Compound, Space group, System, Theory, Remark, Result
orthorhombic SiP2, Pbam, +4.5% shear strain between [010] and [001], r²SCAN+D3(BJ), -, mh* (harmonic average over directions) 0.685 m0; strain energy 0.634 meV atom⁻¹; σ_shear 0.185 GPa
Ca4PdO6, R-3c, -3.6% biaxial strain in the (0001) plane, LAK, -, mh* (harmonic average over directions) 2.011 m0; strain energy 24.43 meV atom⁻¹; mean in-plane stress (negative in compression) -9.076 GPa
BST 50/50, P4mm, "+3% biaxial strain in the (001) plane, other dimensions held", AM05, -, mh* (harmonic average over directions) 1.211 m0
Ca2LaTaO6, Pmm2, -, DFT (PBE), doubtful, mh* (harmonic average over directions) 3.018 m0